Simulation summary

perovskite BaTiO3, (001) film at 0% biaxial strain, space group R3m, pseudocubic axes a ≤ b, single domain at 0 K and fixed strain by GGA-PBEsol (remark: the same calculation in r2SCAN+rVV10 missed its lab check; the cell is polar, so this may be a frozen ferroelectric's response) → isotropic average of the static dielectric tensor 56.5, out-of-plane static dielectric constant 55.6, static dielectric constant ε0 in the a direction 57.0, b-axis static k value 57.0, c-axis static κ 55.5
amorphous Si3N4 with 4.3 NH2 and 4.3 NH per nm², reaction N-H* + BuCCH → N-(BuCCH·H)* (BuCCH = 1-hexyne), 1.16 nm² cell by ωB97M-V//r2SCAN+rVV10 (remark: not checked against measurements; its edge-sharing tetrahedra may be unusually reactive; one patch of a glass that a learned potential made; the slab has a lower form) → reaction energy to the adsorbed products, relative to the separated reactants -1.80 eV
C_i near the SiO2/4H-SiC interface, polar (0001) and (000-1) faces, 2.2 Å into the amorphous SiO2 from interface 2, the C face, (000-1), of 4H-SiC against SiO2, bonded to 2 O + 1 Si at charge +2, bonded to 1 O + 2 Si at charge -2 by TASK (remark: one site in one model; one charge is only metastable; the same calculation in HSE06 missed its lab check) → defect level (-1/-2) above EV of 4H-SiC 3.75 eV
amorphous InGaZnO4, O atom (bonded to 1 In, 1 Ga and 1 Zn at 1.87 to 2.10 Å), defect-free, quenched sample 2 by HSE06 on r2SCAN geometries (remark: such values missed their lab check; a learned potential made the glass) → C_Q(¹⁷O) 3.63 MHz